First-principles data

Q: What does DFT-PBEsol give for a neutral Hf vacancy in Hf<sub>2</sub>Sb (P4/nmm, no. 129)?
A: The net moment change per monovacancy (ΔM<sub>vac</sub>) is 0.00 Bohr magnetons.

Task: estimate the PET-MAD corrected by r2SCAN, by classical dynamics result for Bi<sub>4</sub>La<sub>2</sub>O<sub>9</sub> (P1, no. 1) (element: O, temperature: 1200, vacancies: 2).
Answer: log10 of the O tracer diffusion coefficient (or its upper bound) at 1200 K with 2% O vacancies, from MD with a DFT-corrected potential -5.28 cm²/s, log₁₀ σ_O (ionic, 1200 K, 2% of O sites vacant, value or upper limit) 0.16 log₁₀ of S/cm and activation energy of oxygen self-diffusion with 2% vacancies on the oxygen sublattice from molecular dynamics with a DFT-corrected interatomic potential 0.43 eV